First-principles data

Within r²SCAN, a Zn atom (bonded to 5 O; to 4 O without the defect; 3.68 Å from the defect) at interstitial H (charge -1; as a hydroxyl; nearest metals Zn at 2.4 Å, Ga at 2.5 Å, Ga at 2.7 Å, Zn at 2.9 Å and Zn at 2.9 Å) in amorphous InGaZnO4 (remark: such values missed their lab check; a learned potential made the glass; it may ionize in a larger cell; metals trap two of the electrons, and in HSE06 such forms are almost never as stable as charge +1; the sign means little, as η is near 1) is found to have a C_Q (e²qQ/h) of ⁶⁷Zn of -22.2 MHz and an electric-field-gradient (EFG) asymmetry η of 0.94.